DFT results

DLPNO-CCSD(T)/CBS//B3LYP-D4 plus ωB97M-V/SMD solvation run on Si-Si bond-breaking attack of HF2⁻(aq) on the SiHF2-SiH3 cluster model of silicon, 3 extra explicit H2O, [etchant] = 1 M, associative pathway (remark: this method missed its lab check) finished: Gibbs free energy of intermediate 3 (bond cleaved, new group on the central atom) relative to the separated reactants at 25 °C = 31.9 kJ/mol, relative free energy of the product complex (PC) at 25 °C, with the sum of the isolated reactants set to zero = -148.3 kJ/mol